Computed values

Q: What does rev-vdW-DF2 give for CC(C)O adsorbed on the Ru(10-15) surface?
A: The net Bader charge of the adsorbate is -1.43 e, the adsorbate-induced work function change, one adsorbate per 1.35 nm² is 0.17 eV and the highest adsorbate normal-mode frequency (harmonic approximation) is 1166 cm^-1.